DFT results

barium terbium zinc oxide (BaTb2ZnO5) (Pnma), at 600 K; r2SCAN meta-GGA; lattice thermal conductivity 2.1 W/(m K); isotopically pure lattice thermal conductivity 2.1 W/(m K); lattice thermal conductivity in 100 nm grains 1.8 W/(m K); lattice thermal diffusivity 0.73 mm²/s; isochoric heat capacity 2.83 MJ/(m³ K); heat capacity weighted anharmonic linewidth percent of frequency 6.9
schafarzikite-type NiSb2O4, at 300 K; r²SCAN+U; lattice thermal conductivity (a) 2.7 W/(m K); lattice thermal conductivity (b) 2.7 W/(m K); lattice thermal conductivity (c) 3.7 W/(m K)
indium gallium oxide (InGaO2) (R-3m), at 600 K; r2SCAN meta-GGA (remark: metallic, and in good metals electrons carry most of the heat; the lattice part leaves out scattering by electrons, so may be too high); lattice thermal conductivity (a) 9.5 W/(m K); lattice thermal conductivity (b) 9.5 W/(m K); lattice thermal conductivity (c) 5.6 W/(m K)
cesium samarium manganese selenide (CsSmMnSe3) (Cmcm), at 300 K; r²SCAN+rVV10; lattice thermal conductivity 1.4 W/(m K); isotopically pure lattice thermal conductivity 1.4 W/(m K); lattice thermal conductivity in 100 nm grains 1.1 W/(m K); lattice thermal diffusivity 1.1 mm²/s; isochoric heat capacity 1.29 MJ/(m³ K); heat capacity weighted anharmonic linewidth percent of frequency 1.9
lanthanum copper oxide (LaCu2O4) (C2/c), at 300 K; r2SCAN meta-GGA; lattice thermal conductivity 12 W/(m K); isotopically pure lattice thermal conductivity 12 W/(m K); lattice thermal conductivity in 100 nm grains 6.8 W/(m K); lattice thermal diffusivity 4.3 mm²/s; isochoric heat capacity 2.75 MJ/(m³ K); heat capacity weighted anharmonic linewidth percent of frequency 1.1
CrVO4-type vanadium(III) phosphate (Cmcm), at 600 K; r²SCAN+U; lattice thermal conductivity (a) 12 W/(m K); lattice thermal conductivity (b) 9.1 W/(m K); lattice thermal conductivity (c) 8.5 W/(m K)
SrAl2Te4 (I422), at 600 K; r²SCAN+rVV10; lattice thermal conductivity 0.85 W/(m K); isotopically pure lattice thermal conductivity 0.85 W/(m K); lattice thermal conductivity in 100 nm grains 0.74 W/(m K); lattice thermal diffusivity 0.68 mm²/s; isochoric heat capacity 1.24 MJ/(m³ K); heat capacity weighted anharmonic linewidth percent of frequency 3.3
gallium aluminum nitride (Ga3AlN4) (Pm), at 300 K; r2SCAN meta-GGA; lattice thermal conductivity 140 W/(m K); isotopically pure lattice thermal conductivity 150 W/(m K); lattice thermal conductivity in 100 nm grains 33 W/(m K); lattice thermal diffusivity 56 mm²/s; isochoric heat capacity 2.52 MJ/(m³ K); heat capacity weighted anharmonic linewidth percent of frequency 0.30
hafnium oxide (HfO2) (Pbca), at 300 K; r2SCAN meta-GGA; lattice thermal conductivity (a) 12 W/(m K); lattice thermal conductivity (b) 11 W/(m K); lattice thermal conductivity (c) 9.8 W/(m K) [measured: HfO2 (monoclinic, P21/c): thermal conductivity = 1.67 W/(m K) (311 K); HfO2 (phase not stated): thermal conductivity = 1.14 W/(m K) (298 to 698 K)]
magnesium nickel oxide (Mg31NiO32) (Pm-3m), at 600 K; r²SCAN+U; lattice thermal conductivity 19 W/(m K); isotopically pure lattice thermal conductivity 19 W/(m K); lattice thermal conductivity in 100 nm grains 11 W/(m K); lattice thermal diffusivity 4.5 mm²/s; isochoric heat capacity 4.11 MJ/(m³ K); heat capacity weighted anharmonic linewidth percent of frequency 2.0
calcium magnesium vanadium fluoride (CaMg2VF8) (Cmmm), at 600 K; r²SCAN+U; lattice thermal conductivity (a) 4.6 W/(m K); lattice thermal conductivity (b) 3.6 W/(m K); lattice thermal conductivity (c) 5.6 W/(m K)
Al2GeO5 (Cmcm), at 600 K; r2SCAN meta-GGA; lattice thermal conductivity (a) 5.4 W/(m K); lattice thermal conductivity (b) 5.3 W/(m K); lattice thermal conductivity (c) 5.4 W/(m K)